Formula  Method  Remark  Result
Mo/ZnS(001) stack  DFT-r2SCAN  -  interface energy per unit area 1.47 J/m^2
NbB/AlAs(110) stack  r2SCAN with HSE06 band edges  this method failed its lab check  electron Schottky barrier 0.86 eV; hole Schottky barrier 1.13 eV
tetragonal ZnSnAs2(110)/cubic InAs(110)  r2SCAN+rVV10 with dielectric-dependent hybrid r2SCAN band edges  not checked against measurements  valence band discontinuity ΔEv (positive if higher in ZnSnAs2) 0.06 eV; conduction band discontinuity ΔEc (positive if higher in ZnSnAs2) 0.40 eV
orthorhombic Rb2Se3(010)/tetragonal MgGeP2(001)  r2SCAN+rVV10 with HSE06 band edges  -  valence band discontinuity ΔEv (positive if higher in Rb2Se3) -0.24 eV; conduction band discontinuity ΔEc (positive if higher in Rb2Se3) -0.79 eV
Fm-3m Ir(110) on Ia-3 Sc2O3(110)  r2SCAN+rVV10 with HSE06 band edges  this method failed a lab check: a barrier's change between two metals on one substrate  electron Schottky barrier 2.52 eV; hole Schottky barrier 3.16 eV
cubic CoSi(100)/monoclinic B4C(010) interface  r2SCAN+rVV10 with HSE06 band edges  this method failed a lab check: a barrier's change between two metals on one substrate  electron Schottky barrier 2.40 eV; hole Schottky barrier 1.38 eV
InSe(0001) [P-6m2] covered by tetragonal PrOCl(001)  r2SCAN+rVV10  -  work of separation W_sep 0.19 J/m^2; shortest nearest-neighbour distance across the interface 3.45 angstrom; interfacial dipole 0.07 eV
I4/mmm ZrAl3(001) on P63/mcm Zr5Ge3(10-10)  r2SCAN+rVV10  -  work of separation W_sep 3.43 J/m^2; shortest nearest-neighbour distance across the interface 2.73 angstrom; ΔΦ (ZrAl3 relative to Zr5Ge3) 0.56 eV